First-principles data

With DFT (r2SCAN), we obtain for orthorhombic calcium metaborate (CaB2O4) in Ama2, no. 40 a formation energy per atom of -2.89 eV/atom. Experimentally, CaB2O4 (orthorhombic, Pbcn) has a formation enthalpy of -2031 kJ/mol.

Calculations on tetragonal NaCaNi4As4 in P4/nmm, no. 129 with r2SCAN+rVV10 yield a formation energy per atom of -0.56 eV/atom.

With DFT (PBE), we obtain for tetragonal VCrP in P4/nmm, no. 129 a formation energy per atom of -0.63 eV/atom.

With DFT (PBE), we obtain for NaHI2 in R-3m a formation energy per atom of -0.61 eV/atom.

Calculations on CsFeGeO4 in P63 with r2SCAN+U yield a formation energy per atom of -1.90 eV/atom.

Calculations on spinel mercury indium sulfide with DFT (r2SCAN) yield a formation energy per atom of -0.64 eV/atom.

Calculations on tetragonal rubidium tetrafluoroaluminate (RbAlF4) in I4/mcm, no. 140 with r2SCAN+rVV10 yield a formation energy per atom of -3.69 eV/atom.

Calculations on tetragonal LiAl3P2Se2 in P-4m2, no. 115 with r2SCAN+rVV10 yield a formation energy per atom of -0.98 eV/atom.

With hybrid DFT (HSE06), we obtain for CsCl-type cesium fluoride in Pm-3m, no. 221 a formation energy per atom of -2.60 eV/atom. Experiment gives CsF (Fm-3m) a formation enthalpy of -554.7 kJ/mol (298 K).

Calculations on hexagonal lead(II) iodide (PbI2) in P63mc, no. 186 with DFT (PBE) yield a formation energy per atom of -0.67 eV/atom. Measurements on PbI2 (P-3m1) find a formation enthalpy of -175.48 kJ/mol (298 K).

Calculations on tetragonal BaSc2OF6 in P4/mbm, no. 127 with DFT (r2SCAN) yield a formation energy per atom of -4.02 eV/atom.

Calculations on trigonal Pb2GeTe3 in P3m1, no. 156 with r2SCAN+rVV10 yield a formation energy per atom of -0.31 eV/atom.

With r2SCAN+rVV10, we obtain for trigonal YMnI in P-3m1, no. 164 a formation energy per atom of -0.77 eV/atom.

Calculations on hexagonal CaNi3Sn2 in P-62m, no. 189 with DFT (r2SCAN) yield a formation energy per atom of -0.35 eV/atom.

With r2SCAN+rVV10, we obtain for trigonal KBe2F5 in P321, no. 150 a formation energy per atom of -3.45 eV/atom.

With DFT (PBE), we obtain for Ti3Co7B2 in R-3m a formation energy per atom of -0.39 eV/atom.

Calculations on tetragonal Ni2SeS in P-4m2, no. 115 with DFT (r2SCAN) yield a formation energy per atom of -0.33 eV/atom.

With DFT (r2SCAN), we obtain for orthorhombic calcium peroxide (CaO2) in Pnma, no. 62 a formation energy per atom of -2.13 eV/atom. As measured, CaO2 (CaC2 type, I4/mmm) has a formation enthalpy of -157.5 kcal/mol (298 K).

With DFT (r2SCAN), we obtain for tetragonal Cs4PtCN2 in P4/mmm, no. 123 (spin-paired calculation) a formation energy per atom of -0.33 eV/atom.

Calculations on FeB2O3F2 in Cm with r2SCAN+U yield a formation energy per atom of -2.58 eV/atom.

With DFT (PBE), we obtain for cubic Lu2NiCd in Fm-3m, no. 225 a formation energy per atom of -0.28 eV/atom.

With r2SCAN+D4, we obtain for monoclinic NbSiSeBr7 in C2, no. 5 a formation energy per atom of -0.92 eV/atom.

With hybrid DFT (HSE06), we obtain for tetragonal Cs2SrF4 in I4/mmm, no. 139 a formation energy per atom of -3.28 eV/atom.

Calculations on tetragonal Na3Fe4O8 in P-4, no. 81 with DFT (r2SCAN) yield a formation energy per atom of -1.67 eV/atom.

With DFT (PBE), we obtain for tetragonal CeMn2Si2 in I4/mmm, no. 139 a formation energy per atom of -0.57 eV/atom.

Calculations on monoclinic SrCuMn2O6 in C2/m, no. 12 with DFT (PBE) yield a formation energy per atom of -1.76 eV/atom.

Calculations on tetragonal U2O3(AsO4)2 in I4/mmm, no. 139 (spin-paired calculation) with DFT (r2SCAN) yield a formation energy per atom of -2.32 eV/atom. As measured, U2O3(AsO4)2 (phase not stated) has a formation enthalpy of -3426 kJ/mol, or -2.3672 eV/atom (298 K).

With DFT (r2SCAN), we obtain for CaPd3Ge2 in P6/mmm a formation energy per atom of -0.66 eV/atom.

Calculations on KLaTiO4 in P4/nmm with DFT (r2SCAN) yield a formation energy per atom of -3.22 eV/atom.

Calculations on tetragonal Lu4Al2O in I4/mmm, no. 139 with DFT (r2SCAN) yield a formation energy per atom of -1.07 eV/atom.

With r2SCAN+D4, we obtain for monoclinic C2N4Se2 in C2/m, no. 12 a formation energy per atom of 0.50 eV/atom.

With DFT (r2SCAN), we obtain for hexagonal Na2MgHg3Tl3 in P63/mcm, no. 193 a formation energy per atom of -0.13 eV/atom.